Q: What does PBEsol on r2SCAN+rVV10 geometries give for perovskite-phase BaZrO₃ with 1 zirconium substituted for barium and 1 barium vacancy for every 8 formula units (most stable configuration found, relaxed to zero stress, Pmm2, apc ≤ bpc ≤ cpc) (remark: not checked against measurements)?
A: The mean Born effective charge of O along a is -2.97 e, the mean Born effective charge of O along b is -2.87 e and the mean Born effective charge of O along c is -2.66 e.

Task: estimate the r2SCAN+rVV10 result for an O atom (in a molecule with no bond to the surface; bonded to C; one of 2 alike) of intact adsorbed RuCpEt(CO)2 on hydroxylated α-cristobalite SiO₂(101) (single silanols, 4.9 OH/nm²) (adsorbed at a surface density of 0.61 × 10¹⁴ per cm²).
Answer: bond length O-C 1.15 Å and height above the adsorbate-free surface's top heavy atom 2.7 Å

Task: estimate the DFT (LDA) result for a parallel bilayer of GaSe-type AlSe on SnS2 sliding from AbC AbbA to AbC BccB stacking (sites lettered from the bottom, anions in capitals, strained to a common lattice) (remark: not checked against measurements).
Answer: lattice constant 3.657 Å, change in the electrostatic potential step (vacuum above minus below) -24.9 mV, switchable 2D polarization (half the magnitude of the change in the vertical dipole per area) 0.110 pC/m, sliding barrier (out of AbC AbbA stacking) 17.17 meV per unit cell, sliding barrier per area (out of AbC AbbA stacking) 1.482 meV/Å² and sliding barrier (out of AbC BccB stacking) 16.09 meV per unit cell

Q: What does r2SCAN on r2SCAN+rVV10 geometries give for intact adsorbed BMe3 on adsorbate-free Ir(111) (adsorbed at a surface density of 0.98 × 10¹⁴ per cm²) (remark: at best metastable, as a reacted form is lower)?
A: The work function with the adsorbate is 4.46 eV.

Q: What does HSE06 on r2SCAN geometries give for an O atom (bonded to 1 In and 2 Ga; 3.50 Å from the defect) at an O vacancy (charge +2; the missing O was bonded to 1 In and 2 Ga; nearest metals In at 2.4 Å, Ga at 2.5 Å, Ga at 2.6 Å, Ga at 2.8 Å and Ga at 3.2 Å) in amorphous indium gallium oxide with an atomic In:Ga ratio of 1:2 (remark: such values missed their lab check; a learned potential made the glass; includes a lasting rearrangement of the glass)?
A: The quadrupole coupling C_Q of ¹⁷O is 5.03 MHz.

Task: estimate the ωB97M-V/SMD//B3LYP-D4 result for aqueous Ge-Si scission with F⁻ as the etching species (GeH₂(SiH₃)-SiH₃ cluster for SiGe) (without additional explicit water molecules, etchant 1 mol L⁻¹, direct path (no adduct)) (remark: this method missed its lab check; with so few waters the separated reactants lie too high, so the etchant seems too reactive).
Answer: Gibbs energy of the reactant complex relative to the separated reactants (25 °C) 16.7 kJ/mol and Gibbs energy of the product complex relative to the separated reactants (25 °C) 85.6 kJ/mol

Q: What does B3LYP-D4/C-PCM with no outer waters give for [MoO₂(C₂HO₄)₂(H₂O)](aq) (distorted octahedral, singlet, ligand bound by 3 carboxyl O, protonated at carboxyl O ×2; ligand, in any protonation state: oxalate)?
A: The highest harmonic wavenumber is 3778 cm-1.

Q: What does DFT (r2SCAN) give for a free-standing 1.12 nm thick (101) film of CuAl2 in I4/mcm (18 atomic layers, both faces Al-terminated and cut 0.34 Å above the next Cu layer, with 4.3 N atoms/nm² adsorbed in an ordered layer on the top face) (remark: this method missed its lab check on elements' work functions; partly reconstructed from the ideal cut)?
A: The work function (mean of the top and bottom faces) is 4.46 eV.

Q: What does PBEsol on HSE06 geometries give for Ca on Al's site next to Hf on Al's site in α-Al2O3 in R-3c (charge +2, spin 1, about C1 symmetry, nucleus: Al with 6 O at 1.79 to 2.16 Å, 5.86 Å from the atom with the most spin) (remark: the isotropic part lacks core polarization)?
A: The isotropic ²⁷Al hyperfine coupling a is -6.98 MHz and the axial ²⁷Al hyperfine coupling b (A∥ = a + 2b) is 0.09 MHz.

Task: estimate the DFT (LDA) result for Sr-Si co-doped h-BN-like GaN (4.17% Sr, 4.17% Si of cation sites), constrained to be planar (cell and ions relaxed to zero stress, single Ga₄₄Sr₂Si₂N₄₈ SQS cell) (remark: not checked against measurements).
Answer: energy relative to the wurtzite phase 475.8 meV per formula unit

Task: estimate the rev-vdW-DF2 result for a parallel bilayer of GaSe midway between AbbA BccB and AbbA CaaC stacking (at -2% biaxial strain, sites lettered from the bottom, anions in capitals) (remark: not checked against measurements; sensitive to the choice of valence shells).
Answer: energy relative to AbbA BccB stacking 12.82 meV per unit cell and interlayer spacing between the facing atomic planes 3.364 Å

Task: estimate the harmonic transition-state theory on r2SCAN+rVV10//rev-vdW-DF2 result for the reaction Rh(CH2CHCHCH2)(Cp)* + O* → Rh(CH2CHCCH2)(Cp)* + OH* on Rh(211) precovered with 7.9 O per nm² (1.78 nm² cell) (remark: the same calculation in rev-vdW-DF2 missed its lab check on clean surfaces' barriers; the layer rearranges into a higher form than its reference, and a lower one may exist; the barrier may be too high, as the path starts above the reactants' lowest state; the slab's lower magnetic state isn't used; may be too fast, as any rise to the separated fragments isn't counted).
Answer: log10 of the forward rate constant in s⁻¹ (200 °C, per site at unit coverages) -1.9, log10 of the forward rate constant in s⁻¹ (300 °C, per site at unit coverages) 0.8 and log10 of the forward rate constant in s⁻¹ (400 °C, per site at unit coverages) 2.7

Q: What does transition-state theory with Eckart tunneling on r2SCAN-D4//ωB97X-D3(BJ) give for the gas-phase protolysis Pt(MeCp)(CH3)2I + HI → Pt(MeCp)(CH3)I2 + CH4 (remark: the same calculation in ωB97M-V missed its lab check on rates)?
A: The log10 of the rate constant in cm³ molecule⁻¹ s⁻¹ (100 °C, high-pressure limit) is -26.4, the log10 of the rate constant in cm³ molecule⁻¹ s⁻¹ (200 °C, high-pressure limit) is -23.8, the log10 of the rate constant in cm³ molecule⁻¹ s⁻¹ (300 °C, high-pressure limit) is -22.1 and the log10 of the rate constant in cm³ molecule⁻¹ s⁻¹ (400 °C, high-pressure limit) is -20.9.

Task: estimate the CCSD(T)//ωB97X-D3(BJ) result for the gas-phase dissociation SeCl(OtBu) → SeCl + OtBu (remark: not checked against measurements).
Answer: bond dissociation energy at 0 K 2.50 eV

Q: What does hybrid DFT (HSE06) give for a fluorine substitutional on oxygen adjacent to a titanium substitutional on magnesium in MgO (charge 0, spin 3/2, about Cs symmetry, nucleus: Ti with 5 O at 2.22 to 2.23 Å and 1 F at 2.28 Å, part of the defect and with the most spin) (remark: transition-metal guests' couplings missed their lab check; the orbital term is left out, and may be large)?
A: The axial ⁴⁷Ti hyperfine coupling b (A∥ = a + 2b) is -1.22 MHz.

Q: What does r2SCAN+rVV10 with spin–orbit coupling give for Ga adsorbed on free-standing single-layer 2H-WS₂ (remark: depends on the cell's size; such values missed their lab check)?
A: The transition level above valence band (0/-1) is 2.12 eV, the transition level below conduction band (0/-1) is -0.41 eV and the transition level relative to the vacuum level (0/-1) is -3.60 eV.

Task: estimate the hybrid DFT (HSE06) result for Ta on Hf's site next to interstitial H in monoclinic HfO2 in P21/c (charge +1, spin 1/2, about C1 symmetry, nucleus: Hf with 7 O at 2.04 to 2.24 Å, 3.37 Å from the atom with the most spin) (remark: this charge is never the stable one).
Answer: net spin on the atom (in its Voronoi cell) 0.010 electrons, net s spin on the atom (in its PAW sphere) 0.001 electrons and net d spin on the atom (in its PAW sphere) 0.009 electrons

Q: What does DFT (r2SCAN) give for Pt2Si in I4/mmm (in tension along [001], other stresses relaxed)?
A: The Young's modulus (at small strain) is 168 GPa.

Q: What does DFT (r2SCAN) give for the Ga vacancy at the As core of the Frank partial of vacancy type in GaAs in F-43m (Burgers vector 1/3⟨111⟩, line along ⟨110⟩, fault plane (111), lowest core structure found, one defect per 16.0 Å of line) (remark: this method missed its lab check in Si; includes the potential of a charged line, which depends on the cell; may include the metastable core's own relaxation)?
A: The binding energy to the dislocation (positive if they attract, Fermi level at mid-gap, charge -1 at the core and -2 in the bulk) is 2.57 eV, the binding energy to the dislocation (positive if they attract, charge -1) is 2.75 eV and the binding energy to the dislocation (positive if they attract, charge -3) is 1.89 eV.

Task: estimate the r2SCAN+rVV10 result for a shorted capacitor of polar (Pca21) Hf0.5Zr0.5O2 (001) between Ag(111) electrodes (8 cation planes thick, ordered alloy, fcc Ag strained to fit the film, abrupt single-domain model, polarization counted from cubic fluorite, polarized from bottom to top, with one O moved from the film's outermost layer into the electrode at the bottom interface, one per 79 Å², neutral cell, planes counted from the interface that the polarization points away from) (remark: not checked against measurements).
Answer: mean cation Bader charge in cation plane 1 2.54 e, mean cation Bader charge in cation plane 2 2.66 e, mean cation Bader charge in cation plane 3 2.67 e, mean cation Bader charge in cation plane 4 2.67 e, mean cation Bader charge in cation plane 5 2.67 e and mean cation Bader charge in cation plane 6 2.67 e

Q: What does RPBE//rev-vdW-DF2 give for Ru(C2H5)Cp(CO)2 adsorbed on Ru(10-15) precovered with 11.8 H per nm² (supercell area of 1.69 nm²) (remark: the same calculation in rev-vdW-DF2 missed its lab check on clean surfaces; it binds differently on the clean surface)?
A: The change in adsorption energy from the clean surface (positive if weaker) is 1.37 eV.

Q: What does DFT (PBEsol) give for an interstitial oxygen atom adjacent to a missing aluminum atom in Al₆Re in Cmcm, orthorhombic (8e-site Al vacancy) (remark: not checked against measurements; probably only metastable against splitting into two defects)?
A: The formation energy relative to that of O's most stable site (extreme Al-rich limit, where a native defect costs no energy) is 2.51 eV, the formation energy relative to that of O's most stable site (extreme Re-rich limit, where a native defect costs no energy) is 2.07 eV and the formation energy relative to that of O's most stable site (chemical potentials midway between their two extremes) is 2.29 eV.

Task: estimate the HSE06 on r2SCAN geometries result for O interstitial at the Lomer dislocation in C in Fd-3m, cubic (Burgers vector 1/2⟨110⟩, line along ⟨110⟩, glide plane (001), core structure: 5/7 ring, one defect per 10.1 Å of line) (remark: the same calculation in r2SCAN missed its lab check in Si; the crystal between the cell's cores is strongly sheared).
Answer: binding energy to the dislocation (positive if they attract, charge 0) 7.82 eV

Task: estimate the DFT (r2SCAN) result for the N_O substitutional defect in the TiN(111)/m-HfO₂(001)/TiN(111) heterostructure (in m-HfO₂, 8.4 Å from the outermost atomic plane of the electrode at interface 1, coordinated by 3 Hf, 6.3×10¹³ cm⁻²) (remark: one site in one model; not checked against measurements).
Answer: formation energy at the electrode's Fermi level (against N2 molecules and O2 molecules) 3.12 eV

Q: What does DFT (r2SCAN) give for an O atom (bonded to 3 In; 2.41 Å from the defect) at interstitial H (charge +1; as a hydroxyl; nearest metals In at 2.5 Å, Zn at 2.5 Å, Zn at 2.5 Å, Ga at 2.8 Å and Zn at 3.1 Å) in non-crystalline InGaZnO₄ (remark: not checked against measurements; a learned potential made the glass; without the cell's charged background, about 0.2 eV higher per unit of positive charge; with the core hole its sign may differ)?
A: The initial-state O 1s binding-energy shift (relative to its element's mean in the defect-free film) is -0.48 eV and the initial-state O 1s binding-energy shift (relative to the same atom without the defect) is 0.23 eV.

Q: What does DFT (r2SCAN) give for interstitial Br in TiAl3 in I4/mmm (Br takes a site of Al and pushes that atom out, under 1 bar of Br2, if no compound forms) (remark: not checked against measurements)?
A: The log10 of the solubility in Br atoms per host atom (100 °C) is -67.4, the log10 of the solubility in Br atoms per host atom (400 °C) is -39.2 and the log10 of the solubility in Br atoms per host atom (800 °C) is -26.0.

Q: What does DD-PBE0 on HSE06 geometries give for F on N's site next to F on N's site in wurtzite GaN in P63mc (charge +1, spin 1/2, about C1 symmetry, nucleus: Ga with 3 N at 1.95 to 1.99 Å, with the most spin) (remark: this charge is never the stable one; the isotropic part lacks core polarization)?
A: The isotropic ⁶⁹Ga hyperfine coupling a is 1073 MHz and the axial ⁶⁹Ga hyperfine coupling b (A∥ = a + 2b) is 48.2 MHz.

Task: estimate the r2SCAN+rVV10 with HSE06 band edges result for a rhenium substitutional on cadmium in CdTe (remark: spin-orbit coupling matters here, and is left out; less sure for a partly filled d or f shell).
Answer: transition level above valence band (+2/+1) 0.31 eV and transition level below conduction band (+2/+1) 1.26 eV

Task: estimate the r2SCAN+rVV10//rev-vdW-DF2 result for deposition of solid W from gaseous WF₆ and HCOOH by WF₆ + 3 HCOOH → W + 3 CO₂ + 6 HF, with all other species gaseous (remark: this method missed its lab check, putting depositions too far uphill).
Answer: electronic reaction energy 3.14 eV, reaction free energy with each gas at 1 bar (200 °C) -0.21 eV, reaction free energy with each gas at 1 bar (300 °C) -0.86 eV and reaction free energy with each gas at 1 bar (400 °C) -1.52 eV

Task: estimate the r2SCAN+rVV10 result for the reaction Ge-Se + HF → Ge-F + H-Se of one molecule with one Ge-Se bond in glassy GeSe₂ (one bond chosen for product stability, 2.4 Å long, coordination 4 Se at the attacked Ge and 2 Ge at the leaving Se, angle at that Se 79°) (remark: a learned potential made the glass; the highest of 2 saddles).
Answer: zero-point correction to the transition-state energy (relative to the free gas and the empty glass) -0.07 eV

Task: estimate the rev-vdW-DF2 result for Ta(NMe2)5 adsorbed on bare TiN(111), ending in Ti (coverage 0.68 per nm², reacted: split into TaC8H22N4 (on Ti), 2 × H (on Ti) and C2H6N (on Ti), 1 Ta-N and 2 C-H bonds opened and 1 Ta-H bond formed) (remark: the same calculation in r2SCAN+rVV10 missed its lab check; other products may be lower).
Answer: reactive adsorption energy from the gas (negative if exothermic) -7.47 eV

Task: estimate the rev-vdW-DF2 result for solid Ni(tBu-dad)2 (molecular crystal, space group P21/c) (remark: this method missed its lab check on differences between like compounds).
Answer: change in zero-point energy on sublimation -1.4 kJ/mol